Computed values

When the reaction O-H* + HfCl4 → O-HfCl3* + HCl at a full inhibitor layer of benzotriazole (bound by benzotriazole + OH* → C6H4N3* + H2O; 2.1 per nm²) on amorphous SiO2 surface with an OH density of 4.1 nm⁻² (1.45 nm² supercell, gas pressure 10 Pa) is calculated with transition-state theory on ωB97M-V//r2SCAN+rVV10 (remark: not checked against measurements; one patch of a glass that a learned potential made; the slab has a lower form; with estimated vibrations), the Arrhenius Ea of the reaction from the adsorbed state at 250 °C is 0.94 eV, the base-10 logarithm of the unimolecular rate constant from the adsorbed state in s⁻¹ at 250 °C is 4.1, the lg(k_rev/s⁻¹), T = 250 °C is 12.5 and the log10 γ (γ = reaction probability per collision) at 250 °C is -1.4.